According to DFT (PBEsol), diffusion of zinc along the Σ3 (112)[1-10] symmetrical tilt grain boundary in face-centered cubic rhodium (remark: the same calculation in r2SCAN missed its lab check) has a segregation energy from its most stable site in bulk Rh (negative if bound) of -0.13 eV.